Relaxed structures from a DFT study of vanadium (V, which isn't a vacancy) on Mg's site in MgZnSe2 (P-4m2)

They can include metastable forms and reference structures, such as a clean host or a free molecule. Learned potentials proposed many of the starting structures, and made any amorphous part.

A periodic cell (Mg11Se24VZn12, charge -2, net moment 3 μB), relaxed in DD-RSH-CAM with forces of up to 0.12 eV/Å left:
48
Lattice="-4.0806 -8.1612 -5.8158 4.0806 -8.1612 5.8158 -8.1612 4.0806 5.8158" pbc="T T T"
Zn -6.127 -6.21 -3.029
Se -2.017 -12.286 -1.491
Se -6.09 -8.153 -1.472
Se -2.016 -8.165 -1.468
Se -6.186 -4.142 -1.513
Se -2.054 -4.04 -1.482
Mg -4.086 -12.227 0.002
Mg -4.059 -8.186 0.043
Mg 0.005 -8.174 0.044
Mg -8.16 -8.12 -0.038
Mg -8.274 -4.083 -0.046
Mg -4.14 -4.104 -0.012
Se -0.078 -10.272 1.442
Se -0.034 -6.067 1.437
Se -8.121 -6.104 1.502
Se -4.02 -6.132 1.53
Se -8.156 -2.057 1.489
Se -4.126 -2.088 1.51
Se 0.111 -2.023 1.53
Se 0.077 -14.273 1.575
Se -4.076 -10.215 1.562
Zn -2.002 -1.923 2.766
Zn -6.082 -6.119 2.903
Zn -6.139 -2.071 2.913
Zn -6.147 -10.288 2.965
Zn -2.022 -10.198 2.985
Zn -10.135 -6.133 2.951
Zn -1.985 -6.148 2.979
Zn -10.148 -2.02 2.955
Se 1.936 -8.183 3.938
Se -6.076 -8.177 4.299
Se -2.007 -4.016 4.26
Se -6.128 0.014 4.285
Se -1.854 -8.171 4.407
Se -6.123 -4.101 4.354
Se -6.382 -12.219 4.477
Mg -8.117 -8.248 5.802
Mg -3.989 -8.201 5.763
Mg -4.027 -4.076 5.78
Mg -8.151 0.08 5.8
V 3.533 -8.125 5.928
Mg 0.378 -8.139 5.958
Se -4.059 -6.15 7.239
Se -4.033 -2.011 7.254
Se -0.1 -6.056 7.365
Zn -6.133 -6.223 8.557
Zn -6.111 -1.966 8.582
Zn -2.118 -6.001 8.792

A periodic cell (Mg11Se24VZn12, charge -3, net moment 4 μB), relaxed in DD-RSH-CAM:
48
Lattice="-4.0806 -8.1612 -5.8158 4.0806 -8.1612 5.8158 -8.1612 4.0806 5.8158" pbc="T T T"
Zn -2.085 -10.219 -2.904
Zn -6.097 -6.088 -2.879
Zn -2.056 -6.089 -2.89
Se -2.026 -12.277 -1.502
Se -6.13 -8.153 -1.48
Se -2.033 -8.16 -1.503
Se -2.031 -4.045 -1.48
Se -6.135 -4.056 -1.439
Mg -4.062 -12.254 -0.002
Mg 0.006 -12.303 0.009
Mg -4.075 -8.159 -0.013
Mg -8.226 -4.071 0.008
Mg -4.072 -4.061 0.013
Mg 0.005 -4.009 0.012
Se -0.021 -10.222 1.445
Se -4.058 -10.198 1.476
Se -8.184 -6.117 1.508
Se -4.087 -6.121 1.49
Se -0.025 -6.101 1.457
Se -8.172 -2.031 1.508
Se -4.067 -2.033 1.522
Se -0.005 -2.016 1.518
Se 0.002 -14.258 1.569
Zn -6.111 -10.248 2.89
Zn -2.026 -10.211 2.915
Zn 2.01 -6.16 2.882
Zn -6.134 -6.134 2.908
Zn -2.04 -6.132 2.912
Zn -6.124 -2.028 2.913
Zn -1.999 -2.04 2.923
Se 2.005 -8.2 4.238
Se -6.082 -12.28 4.254
Se -6.127 -8.189 4.303
Se -2.03 -8.17 4.333
Se -6.118 -4.083 4.317
Se -2.039 -4.093 4.337
Se -6.125 0.018 4.311
V -8.163 -12.174 5.773
Mg -4.086 -8.176 5.797
Mg 0.062 -8.179 5.797
Mg -8.161 -4.077 5.809
Mg -4.081 -4.09 5.82
Mg -4.094 0.013 5.818
Se -4.077 -6.141 7.291
Se 0.047 -6.143 7.286
Se -4.089 -2.039 7.296
Zn -6.142 -6.121 8.679
Zn -2.008 -6.114 8.682

A periodic cell (Mg11Se24VZn12, net moment 3 μB), relaxed in DD-RSH-CAM:
48
Lattice="-4.0806 -8.1612 -5.8158 4.0806 -8.1612 5.8158 -8.1612 4.0806 5.8158" pbc="T T T"
Zn -2.055 -10.214 -2.91
Zn -6.152 -6.106 -2.853
Zn -2.003 -6.105 -2.845
Se -2.04 -12.261 -1.511
Se -6.123 -8.166 -1.491
Se -2.041 -8.178 -1.496
Se -6.143 -4.062 -1.47
Se -2.027 -4.057 -1.471
V -0.009 -16.203 0.035
Mg -0.006 -12.229 0.003
Mg -4.08 -8.168 0.014
Mg 0.003 -8.144 0.004
Mg -8.201 -4.084 0.006
Mg -4.087 -4.086 0.013
Se -4.08 -10.214 1.513
Se -0.017 -10.19 1.497
Se -8.172 -6.127 1.511
Se -4.083 -6.127 1.517
Se 0.001 -6.103 1.506
Se -8.168 -2.045 1.514
Se -4.07 -2.041 1.506
Se 0.001 -2.002 1.486
Se 0.002 -14.194 1.613
Zn -6.123 -10.227 2.908
Zn -2.045 -10.202 2.922
Zn -6.129 -6.132 2.909
Zn -2.036 -6.125 2.91
Zn -6.115 -2.055 2.902
Zn -2.024 -2.037 2.906
Se -6.148 -12.284 4.288
Se -6.131 -8.179 4.305
Se -2.028 -8.159 4.312
Se 2.057 -8.203 4.28
Se -6.123 -4.09 4.308
Se -2.029 -4.08 4.306
Se -6.12 -0.012 4.295
Mg -4.079 -8.178 5.802
Mg 0.023 -8.177 5.797
Mg -4.076 -4.077 5.803
Mg 0.008 -4.09 5.817
Mg -8.14 0.029 5.825
Mg -4.091 -0.004 5.819
Se -4.079 -6.131 7.297
Se 0.017 -6.14 7.311
Se -4.081 -2.046 7.318
Zn -6.127 -6.147 8.688
Zn -2.038 -6.148 8.694
Zn -6.123 -2.064 8.716
